Computed values

Formula  Space group  Functional  Field gradient Vzz (Ru) [×10²¹ V/m²]  Field gradient's asymmetry (Ru)  Quadrupole coupling size (Ru) [MHz]  Highest NQR line (Ru) [MHz]  Field gradient Vzz (Ga) [×10²¹ V/m²]  Field gradient's asymmetry (Ga)
intermetallic RuIr3Ga4  No. 139  DFT-r2SCAN  0.75  0.00  8.33  2.50  -0.27  0.40